Computed values

compound  space group  case  method  remark  result
a-SiO₂ slab with 4.1 surface OH per nm²  -  reaction O-[C3H9Si]* + RuCp2 → O-Ru(C5H5)* + [C3H9Si]C5H5 (RuCp2 = bis(cyclopentadienyl)ruthenium) at a full inhibitor layer of (dimethylamino)trimethylsilane (bound by SiMe3(NMe2) + H* → SiC3H9* + C2H7N; 2.8 per nm²), 1.45 nm² supercell, gas pressure 10 Pa  transition-state theory on ωB97M-V//r²SCAN+rVV10  not checked against measurements; a higher saddle may lie on the way; one patch of a glass that a learned potential made; the slab has a lower form; with estimated vibrations  log10(r_net / s⁻¹) per site at 150 °C, competing reactions neglected -44.0; log10(r_net / s⁻¹) per site at 250 °C, competing reactions neglected -35.8; log10(r_net / s⁻¹) per site at 350 °C, competing reactions neglected -30.1
Al₃O₃N (amorphous)  -  reaction Al-O + H2O → Al-OH + H-O of one molecule with one Al-O bond, one site selected as typical, initial bond length 1.84 Å, attacked Al linked to 3 O and 1 N, leaving-group O to 3 Al at 112° and 141° to the bond being broken  r²SCAN+rVV10  a learned potential made the glass; other bonds change too; the molecule falls apart with no barrier  ZPE(products) − ZPE(free reactant molecule) − ZPE(empty glass) 0.16 eV
amorphous InGaZnO_x (In/Ga/Zn molar ratio 1/1/4)  -  Zn atom (bonded to 4 O and 1 H; to 4 O without the defect; 1.89 Å from the defect) at an O vacancy holding two H (charge +2; as one H on metal and a hydroxyl; the missing O was bonded to 2 Ga and 1 Zn; nearest metals Ga at 1.8 Å, Zn at 1.9 Å, Ga at 2.0 Å, Ga at 3.2 Å and Ga at 3.4 Å)  LAK on r²SCAN geometries  such values missed their lab check; a learned potential made the glass  ⁶⁷Zn quadrupole coupling C_Q (eQV_zz/h) -17.2 MHz
benzene adsorbed on TiN(111), with a full layer of O in the places of the next N, and H on one O in three  -  undissociated, 1.08 molecules/nm²  r²SCAN+rVV10  not checked against measurements; an idealized termination  adsorption energy (negative if bound) -0.55 eV
isolated system of one neutral hydrogen atom and one neutral argon atom  -  lowest electronic state found, relative to the separated-atom limit  scalar-relativistic Hartree-Fock  not checked against measurements  E_int at R = 0.25 Å 314.4 eV; E_int at R = 0.3 Å 225.4 eV; E_int at R = 0.35 Å 166.1 eV; E_int at R = 0.4 Å 123.8 eV; E_int at R = 0.45 Å 92.91 eV; E_int at R = 0.5 Å 70.05 eV
Cu in place of one Nb atom 1.2 Å below the Si-terminated NbSi2(10-12) surface  -  -  rev-vdW-DF2  -  Cu height above the topmost atoms of the clean surface -1.43 Å; deviation of the copper atom from the regular lattice position 0.32 Å; closest copper–silicon contact distance 2.46 Å; closest copper–niobium contact distance 2.98 Å; Bader effective charge of Cu -0.12 e; maximum host-atom displacement 0.69 Å
isolated system of one neutral copper atom and one neutral bromine atom  -  head-on approach along the lowest potential curve found, at the stated c.m. energy  scalar-relativistic PBE0  not checked against measurements  minimum approach distance at an energy of 1 eV 1.649 Å; minimum approach distance at an energy of 3 eV 1.581 Å; minimum approach distance at an energy of 10 eV 1.436 Å; minimum approach distance at an energy of 30 eV 1.242 Å; minimum approach distance at an energy of 100 eV 1.001 Å; minimum approach distance at an energy of 300 eV 0.797 Å
wurtzite AlN  #186  native aluminum interstitial, charge +2, spin 1/2, about C3v symmetry, nucleus: N with 5 Al at 1.83 to 2.21 Å, 1.83 Å from the atom with the most spin, mean of 3 alike  r²SCAN on HSE06 geometries  this charge is never the stable one; in a test radical the isotropic part was over 25% off the all-electron value  ¹⁴N Fermi contact hyperfine constant 17.6 MHz; b(¹⁴N) in A∥ = a + 2b 1.56 MHz
reaction Ru(chd)(CO)3* → Ru(cyclo[CH2CHCHCHCHCH])(CO)3* + H* on Ru(0001) precovered with 10.1 O per nm²  -  1.59 nm² cell, chd: 1,3-cyclohexadiene  RPBE//rev-vdW-DF2  the top lies below the separated reactants or products  Ea,rev (from separately adsorbed products) -0.28 eV; apparent activation energy relative to the gas-phase reactant 0.94 eV
*C₂H₄ + *O → *CH₂CH + *OH on Mo(111)  -  -  harmonic transition-state theory on rev-vdW-DF2  this method missed its lab check on barriers  log10 k_fwd (s⁻¹ per site, unit coverages) at 200 °C 2.0; log10 k_fwd (s⁻¹ per site, unit coverages) at 300 °C 3.8; log10 k_fwd (s⁻¹ per site, unit coverages) at 400 °C 5.2; log10 of the site-normalized backward rate constant in s⁻¹ at unit coverages, 300 °C 8.4
aqueous half-reaction [WO(OH)(H2O)4]²⁺ + H⁺ + e⁻ ⇌ [W(OH)2(H2O)4]²⁺  -  -  PBE0-D3(BJ)/SMD//B3LYP-D4 with no outer waters  the same calculation in ωB97M-V/SMD missed its lab check; the method's mean absolute error on like measurements is 0.38 V  standard potential E° vs. SHE -0.44 V
monoclinic ordered In₀.₁₂₅Al₀.₈₇₅N  #8  chromium incorporated on the aluminum sublattice, atomically ordered alloy, substitution at the 4b Wyckoff site, 4 neighbouring N atoms, average site–N distance 1.89 Å  r²SCAN  -  on-site magnetic moment of Cr in the +1 charge state, integrated over the PAW sphere 1.83 Bohr magnetons; on-site magnetic moment of Cr in the 0 charge state, integrated over the PAW sphere 2.53 Bohr magnetons; on-site magnetic moment of Cr in the -1 charge state, integrated over the PAW sphere 3.05 Bohr magnetons
isolated system of one neutral aluminum atom and one neutral bismuth atom  -  head-on approach along the lowest potential curve found, at the stated c.m. energy  scalar-relativistic LDA  not checked against measurements; lacks spin-orbit coupling, which matters here  minimum approach distance at an energy of 1 eV 1.889 Å; minimum approach distance at an energy of 3 eV 1.791 Å; minimum approach distance at an energy of 10 eV 1.596 Å; minimum approach distance at an energy of 30 eV 1.351 Å; minimum approach distance at an energy of 100 eV 1.065 Å
short-circuited SrRuO₃/PbTiO₃/SrRuO₃ (001) capacitor with a tetragonal P4mm film and SrO-terminated electrodes  -  17 cation planes thick, ending in TiO2, cubic perovskite SrRuO3 strained to fit the film, abrupt single-domain model, with Zr in place of all the outermost cations at its top interface, polarized away from the top interface, planes counted from the interface that the polarization points away from  r²SCAN+rVV10  not checked against measurements  N(EF) in cation plane 1 0.0061 per eV per cation; N(EF) in cation plane 2 0.00084 per eV per cation; N(EF) in cation plane 3 0.00017 per eV per cation; N(EF) in cation plane 4 3.3e-05 per eV per cation; N(EF) in cation plane 5 7.4e-06 per eV per cation; N(EF) in cation plane 6 1.6e-06 per eV per cation
orthorhombic Ti₃B₄  #71  lattice constants ordered as a < b < c  r²SCAN + Boltzmann transport with electron-phonon scattering  this method missed its lab check  electrical resistivity due to phonon scattering at 295 K, current along a 8.24 μΩ·cm; electron-phonon resistivity at 295 K along [010] 16.6 μΩ·cm; phonon-limited electrical resistivity along c at 295 K 18.7 μΩ·cm; phonon-limited electrical resistivity at 295 K from the direction-averaged conductivity 12.8 μΩ·cm; phonon-limited electron mean free path at 295 K, calculated as ρλ divided by the phonon-limited resistivity 11.2 nm
H interstitial in amorphous In-Ga-Zn-O (In:Ga:Zn = 1:1:2)  -  average over sites  HISS + transition-state theory with r²SCAN prefactors  a learned potential made the glass; not checked against measurements; only 11 of 32 sites gave a value; in r2SCAN it would probably ionise first at some sites; a larger cell would probably lower r2SCAN's barrier at most sites  log10 hopping rate [s⁻¹], metal-bound H to OH, lowest-Ea hop, charge state -1, 100 °C -5.4; log10 hopping rate [s⁻¹], metal-bound H to OH, lowest-Ea hop, charge state -1, 250 °C -0.1; log10 hopping rate [s⁻¹], metal-bound H to OH, lowest-Ea hop, charge state -1, 400 °C 3.0